First-principles data

| Crystal | Space group | Method | d_max from Se to its first coordination shell [Å] |
|---|---|---|---|
| orthorhombic CuInSe2 | Pmn21 | PBE | 2.712 |